[PBE0-D3(BJ)//ωB97X-D3(BJ)] gas-phase dissociative ionization e⁻ + RhCp(CO)(thf) → RhCp(thf) + CO⁺ + 2 e⁻, thf: tetrahydrofuran (remark: not checked against measurements): thermochemical threshold energy at 0 K = 16.22 eV
[PBE0-D3(BJ)//ωB97X-D3(BJ)] dissociative (e,2e) reaction of gas-phase SbCl2(NiPr2) leading to neutral SbCl(NiPr2) and the Cl⁺ ion (remark: not checked against measurements): thermochemical threshold energy at 0 K = 16.48 eV
[B2GP-PLYP-D3(BJ)//ωB97X-D3(BJ)] the gas-phase dissociative electron attachment e⁻ + NbCl5(NCMe) → NbCl4(NCMe) + Cl⁻, NCMe: acetonitrile (remark: not checked against measurements): thermochemical threshold energy at 0 K = -0.52 eV
[PBE0-D3(BJ)//ωB97X-D3(BJ)] gas-phase dissociative ionization e⁻ + BBr3(NHMe2) → BBr2(NHMe2)⁺ + Br + 2 e⁻ (remark: not checked against measurements): thermochemical threshold energy at 0 K = 9.45 eV
[PBE0-D3(BJ)//ωB97X-D3(BJ)] gas-phase dissociative ionization e⁻ + Y(NEtMe)2(OH) → Y(NEtMe)2 + OH⁺ + 2 e⁻ (remark: not checked against measurements): thermochemical threshold energy at 0 K = 18.16 eV
[r2SCAN-D4//ωB97X-D3(BJ)] gas-phase dissociative ionization e⁻ + CoCp(CO)(NCMe) → Co(CO)(NCMe) + Cp⁺ + 2 e⁻, NCMe: acetonitrile (remark: not checked against measurements; a ground state's spin is unsure): thermochemical threshold energy at 0 K = 11.14 eV
[CCSD(T)//ωB97X-D3(BJ)] gas-phase dissociative ionization e⁻ + BMe3(thf) → BMe3 + THF⁺ + 2 e⁻, thf: tetrahydrofuran (remark: not checked against measurements): thermochemical threshold energy at 0 K = 9.76 eV
[ωB97M-V//ωB97X-D3(BJ)] gas-phase dissociative ionization e⁻ + ZnH(NMe2) → ZnH + NMe2⁺ (rearranged) + 2 e⁻ (remark: not checked against measurements): thermochemical threshold energy at 0 K = 8.70 eV
[CCSD(T)//ωB97X-D3(BJ)] the gas-phase dissociative electron attachment e⁻ + NbEtF4 → NbF4⁻ + C2H5 (remark: not checked against measurements): thermochemical threshold energy at 0 K = 0.55 eV
[PBE0-D3(BJ)//ωB97X-D3(BJ)] gas-phase dissociative electron attachment e⁻ + Mg(EtCp)F → MgF⁻ + EtCp (remark: not checked against measurements): thermochemical threshold energy at 0 K = 2.01 eV
[r2SCAN-D4//ωB97X-D3(BJ)] the gas-phase dissociative ionization e⁻ + Co(NH2)(iPr-amd) → Co(NH2)⁺ + iPr-amd + 2 e⁻, iPr-amd: N,N'-diisopropylacetamidinato (remark: not checked against measurements): thermochemical threshold energy at 0 K = 11.15 eV
[PBE0-D3(BJ)//ωB97X-D3(BJ)] the gas-phase dissociative ionization e⁻ + IrCp(CO)(thf) → IrCp(thf) + CO⁺ + 2 e⁻, thf: tetrahydrofuran (remark: not checked against measurements; a ground state's spin is unsure): thermochemical threshold energy at 0 K = 17.01 eV